Simulation summary

Calculations on La incorporated on the Zn sublattice (La_{Zn}) in Zn₄SeS₃ (P4̄3m) (ordered alloy, chemical potentials referenced to the elemental phases) with rev-vdW-DF2 with HSE06 band edges (remark: not converged with the cell's size; not checked against measurements) yield a ΔHf (EF = E_VBM + Eg/2) of -1.33 eV and a stable charge state q at midgap EF of 1 e.

Calculations on Se on O's site in PbZrO3 (Pbam) (on the 4f site with 2 Zr neighbours at a mean 2.05 Å, with the pure elements as reservoirs) with r²SCAN with HSE06 band edges (remark: a lower state may be missing; not checked against measurements) yield a ΔHf (EF = E_VBM + Eg/2) of 4.13 eV and a stable charge state q at midgap EF of 0.00 e.